First-principles data

compound & symmetry & system & theory & remark & anisotropic ¹⁸³W hyperfine coupling constant b (A∥ = a + 2b) [MHz] \\
\hline
m-HfO$_2$ & - & W$_\text{Hf}$–S$_\text{O}$ complex, charge 0, spin 1, on the O site with 3 Hf at a mean 2.08 Å, about C1 symmetry, nucleus: W with 6 O at 2.07 to 2.18 Å and 1 S at 2.28 Å, part of the defect and with the most spin & DD-PBE0 on HSE06 geometries & transition-metal guests' couplings missed their lab check; the orbital term is left out, and may be large; the isotropic part lacks core polarization & 10.1 \\
bixbyite In$_2$O$_3$ & #206 & V$_\text{In}$–W$_\text{In}$ complex, charge +1, spin 1/2, on the In site with 6 O at a mean 2.18 Å and the In site with 6 O at a mean 2.19 Å, about C1 symmetry, nucleus: W with 6 O at 1.78 to 2.15 Å, part of the defect, 5.44 Å from the atom with the most spin & HSE06 & transition-metal guests' couplings missed their lab check; this charge is never the stable one; the isotropic part lacks core polarization; in a test radical the isotropic part was over 25% off the all-electron value & 0.02 \\
ordered Hf$_{0.5}$Zr$_{0.5}$O$_2$ & #7 & V$_\text{O}$–W$_\text{Hf}$ complex, polar orthorhombic phase, Hf and Zr in alternate (001) planes, charge -1, spin 1/2, on the O site with 1 Hf and 2 Zr at a mean 2.11 Å, about C1 symmetry, nucleus: W with 5 O at 2.02 to 2.28 Å and 1 Zr at 2.81 Å, part of the defect and with the most spin & r²SCAN on HSE06 geometries & transition-metal guests' couplings missed their lab check; this charge is never the stable one; the ground state is unsure; the orbital term is left out, and may be large; the isotropic part lacks core polarization; in a test radical the isotropic part was over 25% off the all-electron value & -17.0 \\
GaP & - & W$_\text{Ga}$ center, charge +1, spin 1, about Td symmetry, nucleus: W with 4 P at 2.36 Å, part of the defect and with the most spin & PBEsol on HSE06 geometries & transition-metal guests' couplings missed their lab check; the orbital term is left out, and may be large; the isotropic part lacks core polarization & 0.00 \\